Calculated properties

## rocksalt indium(III) arsenide, uniaxially strained by -4.5% along [110], zero transverse strain
DFT (PBEsol) results
average DOS within approximately ±0.2 eV of the Fermi level: 0.526 states/eV per atom
average band velocity magnitude at EF: 8.533 10⁵ m/s
σ_uniaxial (tensile > 0): -6.313 GPa

## Pt₆Mg₂C (Fm-3m, no. 225)
SCAN results
average DOS within approximately ±0.2 eV of the Fermi level: 0.135 states/eV per atom

## RuWTaTi (P4mm, no. 99)
r2SCAN meta-GGA results
average DOS within approximately ±0.2 eV of the Fermi level: 0.567 states/eV per atom
average band velocity magnitude at EF: 4.698 10⁵ m/s
directionally averaged bare plasma frequency: 5.516 eV
in-plane Drude plasma frequency: 5.772 eV
ħω_p,c: 4.965 eV
direction-averaged resistivity scaling figure of merit (ρ0λ): 10.63 10⁻¹⁶ Ω m²

## RhMo₂Ti₂ (I4/mmm, no. 139)
DFT-LDA results
average DOS within approximately ±0.2 eV of the Fermi level: 0.483 states/eV per atom

## Ru₃V₂Zr (P4/mmm, no. 123)
HSE06 hybrid DFT results
average DOS within approximately ±0.2 eV of the Fermi level: 0.442 states/eV per atom

## Cu₂AgBr₄ (I-4, no. 82), at the lattice parameters of AgCu₂I₄
GFN1-xTB (tight binding) results
average DOS within approximately ±0.2 eV of the Fermi level: 2.282 states/eV per atom

## Pd₂W (Immm, no. 71)
DFT (PBEsol) results
average DOS within approximately ±0.2 eV of the Fermi level: 0.571 states/eV per atom
average band velocity magnitude at EF: 4.981 10⁵ m/s
VRH shear modulus G: 122.3 GPa
polycrystalline Young's modulus (Hill): 319.0 GPa
directionally averaged bare plasma frequency: 5.417 eV
direction-averaged resistivity scaling figure of merit (ρ0λ): 9.743 10⁻¹⁶ Ω m²

## TiHfSi (P4/nmm, no. 129)
r2SCAN meta-GGA results
average DOS within approximately ±0.2 eV of the Fermi level: 0.794 states/eV per atom

## Ga₂ZnMgBa (I-4m2, no. 119), uniaxially strained by +2% along [110], zero transverse strain
DFT-LDA results
average DOS within approximately ±0.2 eV of the Fermi level: 0.468 states/eV per atom

## InAgMg (F-43m, no. 216)
DFT-LDA results
average DOS within approximately ±0.2 eV of the Fermi level: 0.390 states/eV per atom
average band velocity magnitude at EF: 11.13 10⁵ m/s
VRH shear modulus G: 18.95 GPa
polycrystalline Young's modulus (Hill): 51.96 GPa
second-order elastic constant C11: 89.95 GPa
second-order elastic constant C12: 55.55 GPa

## Sc₂LaNO₂ (P-3m1, no. 164)
r2SCAN meta-GGA results
average DOS within approximately ±0.2 eV of the Fermi level: 0.183 states/eV per atom
directionally averaged bare plasma frequency: 3.769 eV
in-plane Drude plasma frequency: 4.142 eV
ħω_p,c: 2.882 eV
direction-averaged resistivity scaling figure of merit (ρ0λ): 23.26 10⁻¹⁶ Ω m²
in-plane ρ0 × λ (⊥ c): 20.26 10⁻¹⁶ Ω m²

## Pt₂Ti₂Mg (Immm, no. 71)
r2SCAN meta-GGA results
average DOS within approximately ±0.2 eV of the Fermi level: 0.666 states/eV per atom
near-EF spin polarization: 1.06 %
largest atomic spin magnetic moment: 0.559 μ_B
directionally averaged bare plasma frequency: 3.813 eV
direction-averaged resistivity scaling figure of merit (ρ0λ): 14.02 10⁻¹⁶ Ω m²

## Al₂GaMgSr (Imm2, no. 44)
MS0 results
average DOS within approximately ±0.2 eV of the Fermi level: 0.247 states/eV per atom

## RhTa (P4/mmm, no. 123)
OFR2 results
average DOS within approximately ±0.2 eV of the Fermi level: 0.738 states/eV per atom
average band velocity magnitude at EF: 6.311 10⁵ m/s

## PdLa₃Ba (Pm-3m, no. 221), at the lattice parameters of BaSr₃Pd
mBEEF results
average DOS within approximately ±0.2 eV of the Fermi level: 2.347 states/eV per atom

## B19 PdTi (Pmma, no. 51), -1.2% (100) biaxial strain
r2SCAN meta-GGA results
average DOS within approximately ±0.2 eV of the Fermi level: 1.047 states/eV per atom
average band velocity magnitude at EF: 3.375 10⁵ m/s
strain energy: 3.056 meV atom⁻¹
avg. in-plane stress (+ = tension): -2.553 GPa